Calculated properties

r2SCAN+rVV10 on r2SCAN geometries gives one impact of a neutral 50 eV Ar atom on adsorbate-free buckled-dimer Si(100)-p(2×2) surface (incident at 55° from the normal, on a line that passes 1.52 Å from Si 0.7 Å below the top and 1.34 Å from Si 1.4 Å below the top, slab at 0 K, at the moment of the greatest force on the projectile) (remark: not checked against measurements; one trajectory, not a mean) a potential energy with respect to the substrate at rest and the projectile at infinite separation of 22.12 eV.
DFT-r2SCAN gives one impact of a neutral 50 eV Ar atom on α-quartz SiO2(0001) with 9.7 geminal silanols per nm² plus 2.8 HCl per nm² (incident along the normal, on a line that passes 1.88 Å from Cl 2.1 Å above the top and 0.48 Å from H 0.6 Å above the top, slab at 0 K, at the moment of the greatest force on the projectile) (remark: not checked against measurements; one trajectory, not a mean) a potential energy with respect to the substrate at rest and the projectile at infinite separation of 14.89 eV.